TiCr3C2N2 in C2/m / r2SCAN+rVV10 (remark: doubtful: it includes the strain energy of another functional's geometry) / ΔEf: -0.50 eV per atom
strontium indium oxide (Sr3In2O6) in I4/mmm / DFT (PBEsol) / ΔEf: -2.26 eV per atom
intermetallic Ag4Pt in R-3m / r2SCAN meta-GGA / ΔEf: -0.03 eV per atom
Ca2MgAg4Ga3 in P-4m2 / rMS-RPBEl (remark: doubtful: it includes the strain energy of another functional's geometry) / ΔEf: -0.32 eV per atom